formula	space group	observed	functional	result
Cu2BiLiO4	No. 129	-	r²SCAN shifted to the HSE06 gap	refractive index in the long-wavelength limit 2.28; electronic part of the relative permittivity (ε_el) 5.20; refractive index n (λ = 589 nm) 2.41; birefringence Δn at long wavelengths 0.261; Δn(589 nm) 0.349; constringence 11
AcYK2Te4	No. 10	-	r²SCAN shifted to the HSE06 gap with spin–orbit coupling	refractive index in the long-wavelength limit 2.41; electronic part of the relative permittivity (ε_el) 5.82; refractive index n (λ = 589 nm) 2.69; birefringence Δn at long wavelengths 0.150; Δn(589 nm) 0.272; E_onset (direct absorption, α = 1/μm) 2.50 eV
BaLaCuCmO5	No. 65	-	r²SCAN shifted to the HSE06 gap	refractive index in the long-wavelength limit 2.10; electronic part of the relative permittivity (ε_el) 4.40; refractive index n (λ = 589 nm) 2.15; birefringence Δn at long wavelengths 0.043; Δn(589 nm) 0.063; constringence 28
C12H13ClN2O3	No. 4	-	r²SCAN+rVV10 shifted to the HSE06 gap	refractive index in the long-wavelength limit 1.74; electronic part of the relative permittivity (ε_el) 3.01; refractive index n (λ = 589 nm) 1.77; birefringence Δn at long wavelengths 0.352; Δn(589 nm) 0.396; constringence 25
InBiTeO6	No. 163	-	r²SCAN shifted to the HSE06 gap	refractive index in the long-wavelength limit 2.11; electronic part of the relative permittivity (ε_el) 4.46; refractive index n (λ = 589 nm) 2.19; birefringence Δn at long wavelengths 0.032; Δn(589 nm) 0.028; constringence 20
Mn3K2O7	No. 2	-	r²SCAN+U shifted to the HSE06 gap	refractive index in the long-wavelength limit 2.11; electronic part of the relative permittivity (ε_el) 4.46; refractive index n (λ = 589 nm) 2.21; birefringence Δn at long wavelengths 0.243; Δn(589 nm) 0.290; constringence 16
CaBaTe2	No. 194	-	r²SCAN+rVV10 shifted to the HSE06 gap	refractive index in the long-wavelength limit 2.40; electronic part of the relative permittivity (ε_el) 5.76; refractive index n (λ = 589 nm) 2.60; birefringence Δn at long wavelengths 0.086; Δn(589 nm) 0.157; E_onset (direct absorption, α = 1/μm) 2.86 eV
GaYPo2	No. 166	-	r²SCAN+rVV10 shifted to the HSE06 gap	refractive index in the long-wavelength limit 3.59; electronic part of the relative permittivity (ε_el) 12.9; refractive index n (λ = 589 nm) 4.84; birefringence Δn at long wavelengths 0.015; Δn(589 nm) 0.022; E_onset (direct absorption, α = 1/μm) 1.67 eV
Cu2AmO10P2	No. 12	-	r²SCAN shifted to the HSE06 gap	refractive index in the long-wavelength limit 1.91; electronic part of the relative permittivity (ε_el) 3.63; refractive index n (λ = 589 nm) 1.99; birefringence Δn at long wavelengths 0.223; Δn(589 nm) 0.235; E_onset (direct absorption, α = 1/μm) 2.82 eV
NaPO3	P-1	NaPO3 (phase not stated): refractive index 1.51 (at 589 nm, insoluble form, single index listed)	r²SCAN shifted to the HSE06 gap	refractive index in the long-wavelength limit 1.53; electronic part of the relative permittivity (ε_el) 2.33; refractive index n (λ = 589 nm) 1.54; birefringence Δn at long wavelengths 0.034; Δn(589 nm) 0.035; constringence 83
Np2LaTl3Te6	No. 12	-	r²SCAN+rVV10 shifted to the HSE06 gap	refractive index in the long-wavelength limit 2.98; electronic part of the relative permittivity (ε_el) 8.86; refractive index n (λ = 589 nm) 3.72; birefringence Δn at long wavelengths 0.145; Δn(589 nm) 0.748; E_onset (direct absorption, α = 1/μm) 1.99 eV
K2CaCu2Br6	C2/m	-	r²SCAN+rVV10 shifted to the HSE06 gap	refractive index in the long-wavelength limit 1.78; electronic part of the relative permittivity (ε_el) 3.17; refractive index n (λ = 589 nm) 1.82; birefringence Δn at long wavelengths 0.047; Δn(589 nm) 0.047; constringence 26
C16H12BrNO2	No. 2	-	r²SCAN+rVV10 shifted to the HSE06 gap	refractive index in the long-wavelength limit 1.85; electronic part of the relative permittivity (ε_el) 3.41; refractive index n (λ = 589 nm) 1.91; birefringence Δn at long wavelengths 0.405; Δn(589 nm) 0.496; constringence 15
CaTlAsCl6	No. 149	-	r²SCAN+rVV10 shifted to the HSE06 gap	refractive index in the long-wavelength limit 1.98; electronic part of the relative permittivity (ε_el) 3.94; refractive index n (λ = 589 nm) 2.07; birefringence Δn at long wavelengths 0.006; Δn(589 nm) 0.009; constringence 15
V13BaO18	No. 2	-	r²SCAN+U shifted to the HSE06 gap	refractive index in the long-wavelength limit 2.79; electronic part of the relative permittivity (ε_el) 7.76; refractive index n (λ = 589 nm) 2.08; birefringence Δn at long wavelengths 0.886; Δn(589 nm) 0.050; E_onset (direct absorption, α = 1/μm) 1.45 eV
Ag2ZnMnO4	P2/m	-	r²SCAN+U shifted to the HSE06 gap	refractive index in the long-wavelength limit 2.61; electronic part of the relative permittivity (ε_el) 6.80; refractive index n (λ = 589 nm) 2.99; birefringence Δn at long wavelengths 0.098; Δn(589 nm) 0.177; E_onset (direct absorption, α = 1/μm) 2.16 eV
Bi2MgYbK2	No. 115	-	r²SCAN+rVV10 shifted to the HSE06 gap	refractive index in the long-wavelength limit 2.78; electronic part of the relative permittivity (ε_el) 7.73; refractive index n (λ = 589 nm) 2.62; birefringence Δn at long wavelengths 0.144; Δn(589 nm) 0.047; E_onset (direct absorption, α = 1/μm) 1.43 eV
anti-Ruddlesden-Popper Ba4Sb2O	No. 139	-	r²SCAN+rVV10 shifted to the HSE06 gap	refractive index in the long-wavelength limit 2.83; electronic part of the relative permittivity (ε_el) 8.02; refractive index n (λ = 589 nm) 3.42; birefringence Δn at long wavelengths 0.091; Δn(589 nm) 0.390; E_onset (direct absorption, α = 1/μm) 1.18 eV
Hf7SiO16	No. 1	-	r²SCAN shifted to the HSE06 gap	refractive index in the long-wavelength limit 2.04; electronic part of the relative permittivity (ε_el) 4.15; refractive index n (λ = 589 nm) 2.07; birefringence Δn at long wavelengths 0.062; Δn(589 nm) 0.066; constringence 51
RbCsBrCl	No. 216	-	r²SCAN+rVV10 shifted to the HSE06 gap	refractive index in the long-wavelength limit 1.70; electronic part of the relative permittivity (ε_el) 2.88; refractive index n (λ = 589 nm) 1.72; constringence 43; E_onset (direct absorption, α = 1/μm) 6.08 eV; calculated energy difference ΔE (absorption onset minus band gap) 0.04 eV
In4Ba3O9	No. 155	-	r²SCAN shifted to the HSE06 gap	refractive index in the long-wavelength limit 2.01; electronic part of the relative permittivity (ε_el) 4.04; refractive index n (λ = 589 nm) 2.07; birefringence Δn at long wavelengths 0.052; Δn(589 nm) 0.055; constringence 23
HgBiI	No. 12	-	r²SCAN+rVV10 shifted to the HSE06 gap	refractive index in the long-wavelength limit 3.30; electronic part of the relative permittivity (ε_el) 10.9; refractive index n (λ = 589 nm) 3.95; birefringence Δn at long wavelengths 0.670; Δn(589 nm) 1.224; E_onset (direct absorption, α = 1/μm) 1.08 eV
CrPO4	No. 62	-	r²SCAN+U shifted to the HSE06 gap	refractive index in the long-wavelength limit 1.84; electronic part of the relative permittivity (ε_el) 3.39; refractive index n (λ = 589 nm) 1.88; birefringence Δn at long wavelengths 0.049; Δn(589 nm) 0.052; constringence 35
C18H14FNO3S	P-1	-	r²SCAN+rVV10 shifted to the HSE06 gap	refractive index in the long-wavelength limit 1.77; electronic part of the relative permittivity (ε_el) 3.12; refractive index n (λ = 589 nm) 1.81; birefringence Δn at long wavelengths 0.164; Δn(589 nm) 0.180; constringence 24
Rb2AgBiCl6	I4/m	-	r²SCAN shifted to the HSE06 gap with spin–orbit coupling	refractive index in the long-wavelength limit 1.99; electronic part of the relative permittivity (ε_el) 3.96; refractive index n (λ = 589 nm) 2.13; birefringence Δn at long wavelengths 0.025; Δn(589 nm) 0.035; constringence 7.2
Rb2Ni(H2P2O7)2·2H2O	No. 2	-	r²SCAN+U shifted to the HSE06 gap	refractive index in the long-wavelength limit 1.53; electronic part of the relative permittivity (ε_el) 2.35; refractive index n (λ = 589 nm) 1.54; birefringence Δn at long wavelengths 0.043; Δn(589 nm) 0.044; constringence 82
MgCaGe	No. 129	-	r²SCAN shifted to the HSE06 gap	refractive index in the long-wavelength limit 3.91; electronic part of the relative permittivity (ε_el) 15.3; refractive index n (λ = 589 nm) 5.41; birefringence Δn at long wavelengths 0.104; Δn(589 nm) 0.375; E_onset (direct absorption, α = 1/μm) 0.66 eV
YSbS3	No. 11	-	r²SCAN+rVV10 shifted to the HSE06 gap	refractive index in the long-wavelength limit 3.00; electronic part of the relative permittivity (ε_el) 9.03; refractive index n (λ = 589 nm) 3.45; birefringence Δn at long wavelengths 0.255; Δn(589 nm) 0.454; E_onset (direct absorption, α = 1/μm) 1.92 eV
CuCdCl4	C2/c	-	r²SCAN+rVV10 shifted to the HSE06 gap	refractive index in the long-wavelength limit 1.89; electronic part of the relative permittivity (ε_el) 3.59; refractive index n (λ = 589 nm) 1.95; birefringence Δn at long wavelengths 0.098; Δn(589 nm) 0.115; constringence 16
YAuSnSeS2	Cmcm	-	r²SCAN+rVV10 shifted to the HSE06 gap	refractive index in the long-wavelength limit 3.23; electronic part of the relative permittivity (ε_el) 10.4; refractive index n (λ = 589 nm) 4.46; birefringence Δn at long wavelengths 0.120; Δn(589 nm) 0.805; E_onset (direct absorption, α = 1/μm) 1.79 eV
TaCuF6	No. 87	-	r²SCAN shifted to the HSE06 gap	refractive index in the long-wavelength limit 1.68; electronic part of the relative permittivity (ε_el) 2.81; refractive index n (λ = 589 nm) 1.82; birefringence Δn at long wavelengths 0.070; Δn(589 nm) 0.151; constringence 3.7
C4H10N4O6	No. 14	-	r²SCAN+rVV10 shifted to the HSE06 gap	refractive index in the long-wavelength limit 1.61; electronic part of the relative permittivity (ε_el) 2.59; refractive index n (λ = 589 nm) 1.63; birefringence Δn at long wavelengths 0.260; Δn(589 nm) 0.271; constringence 48